Computed values

Within AM05, a neutral O interstitial in Sn2Ge3 [Cm] (30-atom cell) is found to have a density of states within about 0.4 eV of the Fermi energy of 0.090 states/eV per atom.
A neutral Sc vacancy (next to 1 As and 5 Te) in Sc3AsTe3 [P21/m] (28-atom cell) was studied in vdW-DF2, where its density of states within about 0.4 eV of the Fermi energy equals 0.371 states/eV per atom.
Within hybrid DFT (HSE06), a neutral Zn vacancy (next to 6 Cu, 2 Pd and 4 Zn) in PdCu5Zn6 [Cmmm] (36-atom cell) is found to have a density of states within about 0.4 eV of the Fermi energy of 0.239 states/eV per atom.
Within HSE12s, palladium incorporated on the nickel sublattice (Pd_Ni) (4-fold site) in orthorhombic Ca₂Ni₃GaSi₄ [C222, orthorhombic] (1/9 substitution) is found to have a density of states within about 0.4 eV of the Fermi energy of 0.288 states/eV per atom.
monoclinic Y₂IrSi₂ [C2/m, monoclinic] was studied in optB86b-vdW, where its density of states within about 0.4 eV of the Fermi energy equals 0.604 states/eV per atom.
A neutral zinc antisite on the hafnium site (Zn_Hf) in trigonal Hf₂CuZn₆ [P3̄m1, trigonal] (27-atom supercell) was studied in DFT-PBEsol, where its density of states within about 0.4 eV of the Fermi energy equals 0.524 states/eV per atom.
A neutral magnesium antisite on the platinum site (Mg_Pt) (site 4 of 5) in monoclinic Mg₄Pt₅Sn₆ [Cm, monoclinic] (45-atom supercell) was studied in r2SCAN+D3(BJ), where its density of states within about 0.4 eV of the Fermi energy equals 0.361 states/eV per atom.
Within rMS-RPBEl, lead incorporated on the vanadium sublattice (Pb_V) (site 2 of 2) in orthorhombic V₂TiMoS₈ [Pmm2, orthorhombic] (1/4 substitution) is found to have a density of states within about 0.4 eV of the Fermi energy of 0.438 states/eV per atom, a DOS spin polarization near EF of 28.80 %, a total spin magnetic moment of the cell of 3.059 Bohr magnetons and a maximum local spin moment of 1.084 Bohr magnetons.